crystal; symmetry; measured; method; ΔEf [eV/atom]
CrF2 (chromous fluoride); #136; CrF2 (P21/c): formation enthalpy -2.688 eV/atom (298 K); r²SCAN+U; -2.6
Sn2TlKO6; #225; -; r²SCAN+rVV10; -1.4
CsK3O; P-3m1; -; r2SCAN; -0.7
Mn4Li3As4; #111; -; r2SCAN; -0.6
Heusler SnTaCo2; -; -; r2SCAN; -0.1
AlZnNOF6; #12; -; r2SCAN; -2.5
MgBi2O; Pmna; -; r2SCAN; -1.3
NiCoMn6Th2P24; #148; -; r2SCAN; -0.5
rock-salt scandium monosulphide; -; formation enthalpy -413 kJ/mol (NaCl type, 298 K); r²SCAN+rVV10; -2.1
Sn3Rh; #64; -; r²SCAN+rVV10; -0.3
LaHBr2; #160; -; vdW-DF-cx; -1.6
Rb2O2 (dirubidium peroxide); #71; formation enthalpy -472 kJ/mol (298 K); r2SCAN; -1.1